When the recoil ejection of NH3 from the surface of initially bare β-Si3N4(10-10), then modified (added HF: 6.8 per nm²) (NH₃ given 0.4899 eV along the outward surface normal as one unit, without covalent bonds to the substrate, N 0.69 Å beneath the top atom, 1.32 nm² cell, T = 0 K, one MD run) is calculated with r2SCAN molecular dynamics (remark: may be off, as the trajectory didn't conserve energy well), the maximum magnitude of the restoring force acting on the outgoing NH₃ is 0.25 eV/Å, the outward normal displacement Δz of NH₃ at the force maximum is 0.64 Å, the outgoing polar angle θ_out of NH₃ at the point of escape is 1 degrees, the lateral kinetic energy of NH₃ as it clears the surface is 0.00 eV, the E_kin (rot. + vib.) of the outgoing NH₃ as it escapes the surface is 0.00 eV and the total kinetic energy of the slab atoms at the moment the NH₃ comes clear is 0.00 eV.